Simulation summary

Mg6Rh2Cu (P-3m1) by DFT (r2SCAN) => colour parameter L* 77, CIELAB a* 2, CIELAB yellow-blue coordinate b* -3, CIELAB chroma C* 4
Rb3PrPm2O6 (C2/m) by DFT (r2SCAN) => formation energy per atom -2.80 eV atom⁻¹
LiN (Immm) by DFT (r2SCAN) => bulk modulus 69 GPa
SrLaSe2F (P4/nmm) by r2SCAN+rVV10 => formation energy per atom -2.85 eV atom⁻¹
K3NaV2O7 (C2/m) by r2SCAN + spin-orbit coupling => valence-band spin splitting Δv 0.00 meV, spin-splitting parameter α of the valence band 0.00 eV Å, CB spin splitting 0.00 meV, spin-splitting coefficient αCB 0.00 eV Å
Sr6YSc(BO3)6 (R-3) by DFT (r2SCAN) => oxygen 2p occupation number per atom 5.1, occupied O 2p band centre relative to the VBM -2.34 eV
CaMg9Pt2 (I4_1/amd) by DFT (r2SCAN) => formation energy per atom -0.39 eV atom⁻¹
Ca8Pd3Au2 (Cmmm) by DFT (r2SCAN) => unscreened Drude plasma energy 3.09 eV, lowest principal unscreened plasma frequency 2.93 eV, lowest-energy plasmon 4.26 eV, optical transparency window width ΔE above the plasmon 0.00 eV, Q_LSP (−ε′/ε″) at 633 nm 1.0, percentage of solar radiation absorbed by an opaque slab 35 %